Calculated properties

GGA-PBEsol predicts that Ag substituting for Cu in Al2Cu (space group P-3m1) (1 in 9) (remark: doubtful) has a density of states within about 0.4 eV of the Fermi level of 0.254 states/eV per atom. GGA-PBE predicts that the point defect V_{Ga}^{0} in 2H-GaP (biaxial ε∥ = -1.5% on (0001), 36 atoms/cell) has a mean outward shift of the defect site's first shell of neighbours of -0.184 Å and a largest shift of a host atom of 0.206 Å. PBEsol+SOC gives the GeMoSi (1 1 0) surface (space group I4mm) (11.6 Å thick film) a work function of 4.32 eV. AM05 predicts that a thin (0001)-oriented layer of La3Sc (thickness ≈ 8 Å, Lu substituted for the outermost La) (remark: doubtful) has a density of states within about 0.2 eV of the Fermi level of 2.030 states/eV per atom.